DFT results

Crystal & Case & Theory & Remark & Result \\
\hline
surface reaction NH2NH_ads → NH2N_ads + H_ads on single-crystal Ir(211) & - & RPBE//rev-vdW-DF2 & - & activation energy from the adsorbed reactant 1.11 eV \\
the reaction CH3CH* → CH2CH* + H* on Ru(10-11) & - & rev-vdW-DF2 & this method missed its lab check & activation energy from the adsorbed reactant 0.36 eV \\
the reaction cyclo[CH2CH2CH2CH2CH2CH2]* → cyclo[CH2CH2CH2CH2CH2CH]* + H* on Co(0001) & - & optB88-vdW//rev-vdW-DF2 & the same calculation in rev-vdW-DF2 missed its lab check & activation energy from the adsorbed reactant 0.94 eV; transition-state energy relative to the gas-phase reactant 0.24 eV \\
CH2CCH2_ads → CH2CCH_ads + H_ads on aluminum-terminated theta-phase CuAl2(001) & - & optB88-vdW//rev-vdW-DF2 & the same calculation in rev-vdW-DF2 missed its lab check; the surface itself rearranges & activation energy from the adsorbed reactant 1.29 eV; transition-state energy relative to the gas-phase reactant -0.91 eV \\
reaction AlH2(Cp)* → AlH(Cp)* + H* on Al/Rh-terminated RhAl(110) & - & RPBE//rev-vdW-DF2 & - & activation energy from the adsorbed reactant 0.06 eV; transition-state energy relative to the gas-phase reactant -1.73 eV \\
dissociation of adsorbed Mo(NO) into Mo* and NO* on Mo(110) & - & optB88-vdW//rev-vdW-DF2 & the same calculation in rev-vdW-DF2 missed its lab check; a ligand is bound by another atom than usual & activation energy from the adsorbed reactant 0.53 eV \\
elementary step cyclo[CH(SiI3)CHCHCHCH]_ads → Cp_ads + SiI3_ads at the silicon-terminated NbSi2(10-12) surface & - & RPBE//rev-vdW-DF2 & the reactant is unbound in this method, so this means little & activation energy from the adsorbed reactant 0.66 eV \\
surface dissociation step CH3CCH3* + * → CH3CCH2* + H* on N/Ti-terminated TiN(100) & - & RPBE//rev-vdW-DF2 & - & activation energy from the adsorbed reactant 0.94 eV \\
the reaction SiBr2CH3* → CH3* + SiBr2* on Si-terminated tetragonal MoSi2(112) & - & r²SCAN+rVV10//rev-vdW-DF2 & the same calculation in rev-vdW-DF2 missed its lab check & activation energy from the adsorbed reactant 1.88 eV \\
the reaction cyclo[CH(O)CHCHCHCH]* → CHCHCHCHCHO* on Rh(111) & - & rev-vdW-DF2 & this method missed its lab check & activation energy from the adsorbed reactant 0.67 eV \\
the reaction TaH(CH3)3Cl* → Ta(CH3)3Cl* + H* on Al-terminated Al3Ta(110) & - & RPBE//rev-vdW-DF2 & - & activation energy from the adsorbed reactant 0.54 eV \\
the reaction SiI2OCH3* → SiIOCH3* + I* on Si-terminated TaSi2(10-12) & - & r²SCAN+rVV10//rev-vdW-DF2 & the same calculation in rev-vdW-DF2 missed its lab check & activation energy from the adsorbed reactant 0.21 eV \\
surface reaction CHC_ads → C2_ads + H_ads on single-crystal Ni(111) & - & RPBE//rev-vdW-DF2 & - & activation energy from the adsorbed reactant 1.35 eV \\
CH2NC* → CH2* + CN* step on the Si-terminated IrSi(011) surface, indexed with b < a < c & - & r²SCAN+rVV10//rev-vdW-DF2 & the same calculation in rev-vdW-DF2 missed its lab check & activation energy from the adsorbed reactant 1.45 eV \\
elementary step AlH(CH3)2* → Al(CH3)2* + H* on NiAl(110) (Al/Ni termination, CO precoverage 8.5 nm⁻²) & A = 0.94 nm² & optB88-vdW//rev-vdW-DF2 & the same calculation in rev-vdW-DF2 missed its lab check on clean surfaces' barriers & activation energy from the adsorbed reactant 0.28 eV \\
the reaction Ni(tmeda)* → Ni* + tmeda* on Ni/Si-terminated NiSi(111) & tmeda: tetramethylethylenediamine & optB88-vdW//rev-vdW-DF2 & the same calculation in rev-vdW-DF2 missed its lab check & activation energy from the adsorbed reactant 0.93 eV \\